Task: estimate the r²SCAN result for HfTaCAs [P-6m2].
Answer: second-order elastic constant C11 350 GPa, second-order elastic constant C12 114 GPa, second-order elastic constant C13 142 GPa, second-order elastic constant C33 400 GPa and second-order elastic constant C44 183 GPa